First-principles data

r²SCAN+rVV10 run on Ba6SrBi3F8 (space group #123) finished: bulk elastic modulus = 44 GPa
r²SCAN+U run on LiNiCr(PO4)2 (space group #8) finished: bulk elastic modulus = 130 GPa
r²SCAN+rVV10 run on CsRbMgCd2Te4 (space group Pbam) finished: bulk elastic modulus = 20 GPa
r2SCAN meta-GGA run on Co2GaGe2 (space group #164) finished: bulk elastic modulus = 154 GPa